{"formula": "grain boundary diffusion of Co along the Σ5 (310)[001] symmetric tilt grain boundary in fcc Rh", "xc": "RPBE", "remark": "the same calculation in r2SCAN missed its lab check", "energy of substitutional Co relative to the lowest-energy Co configuration there [eV]": 0.00, "E(Co_Rh + V_Rh pair) − E(most stable Co state there) [eV]": 1.22, "relative energy of the Co interstitial or interstitialcy, referenced to the most stable Co state there [eV]": 0.46}